With HSE06, we obtain for C incorporated on the O sublattice in monoclinic gallia (charge -1, spin 1/2, on the O site with 3 Ga at a mean 1.87 Å, about Cs symmetry, nucleus: Ga with 1 C at 1.87 Å and 3 O at 1.87 to 1.91 Å, 1.87 Å from the atom with the most spin, mean of 2 alike) an e²qQ/h for ⁶⁹Ga of -46.2 MHz, a quadrupole asymmetry parameter of 0.29, a Voronoi spin population of the atom of 0.015 electrons, a net s-electron spin within the atom's projector augmented-wave sphere of -0.009 electrons, a Np↑ − Np↓ in the atom's PAW sphere of -0.001 electrons and a d contribution to the site's PAW-sphere spin magnetisation of 0.015 electrons.
Calculations on non-crystalline Ni72Al18N10 (melt-and-quench model, FM starting guess for the moments) with PBEsol (remark: a learned potential made the glass) yield a typical nearest N–N distance of 3.39 angstrom, a characteristic distance from N to its nearest Al neighbour of 3.08 angstrom, a characteristic distance from N to its nearest Ni neighbour of 1.83 angstrom, a typical nearest Al–Al distance of 2.90 angstrom, a characteristic distance from Al to its nearest Ni neighbour of 2.35 angstrom and a typical nearest Ni–Ni distance of 2.38 angstrom.
With r2SCAN-D4//ωB97X-D3(BJ), we obtain for the gas-phase ligand exchange SiHCl(CH3)2 + AlH3 → SiH2ClCH3 + AlH2(CH3) (remark: not checked against measurements) a heat of reaction ΔH at 298 K of 6.6 kJ mol⁻¹.
Calculations on the gas-phase protolysis W(CH3)6 + N2H4 → W(NH2NH)(CH3)5 + CH4 with PW6B95-D3(BJ)//ωB97X-D3(BJ) (remark: the same calculation in ωB97M-V missed its lab check on transition metals' reaction enthalpies) yield a heat of reaction ΔH at 298 K of -131.8 kJ mol⁻¹.
With r2SCAN+rVV10, we obtain for perovskite-phase BaZrO3 with 2 erbium substituted for zirconium and 1 oxygen vacancy for every 8 formula units (stress-free Pmm2 phase, lowest-energy configuration sampled) (remark: not checked against measurements) an average Ba bond length of 2.942 angstrom, a min. Ba bond length of 2.763 angstrom, an effective coordination number of Ba of 10.8, a Δr_max(Ba) from the ideal site of 0.11 angstrom, an average Zr bond length of 2.104 angstrom and a min. Zr bond length of 2.074 angstrom.
Calculations on wurtzite ZnO with Zr on 4.17% of the cation sites and compensating vacancies on 4.17% of the cation sites (stress-free, one quasi-random Zn44Zr2O48 cell, single domain) with PBEsol (remark: not checked against measurements; the gap is narrow, which makes responses unsure) yield a piezoelectric tensor component e33 of 1.00 C/m2, a piezoelectric tensor component e31 of -0.60 C/m2, a piezoelectric tensor component e15 of -0.46 C/m2 and an e31,f of -1.19 C/m2.
Calculations on an O atom (bonded to 1 In and 2 Ga; 3.37 Å from the defect) at interstitial H (charge +1; as a hydroxyl; nearest metals Ga at 2.4 Å, Ga at 2.5 Å, Ga at 2.6 Å, In at 2.8 Å and Ga at 2.8 Å) in amorphous In-Ga-O with In:Ga = 1:5 with LAK on r2SCAN geometries (remark: such values missed their lab check; a learned potential made the glass) yield a ¹⁷O QCC (C_Q) of -4.52 MHz.
With r2SCAN, we obtain for the P interstitial in trinickel silicide (Pm-3m) (alternative low-energy site, P coordinated by 8 Ni and 2 Si, 1.01 Å from the nearest ideal Ni position, with host Ni displaced off-lattice) (remark: rough, from a coarse k-mesh) an Ω_rel of 19.7 Å3.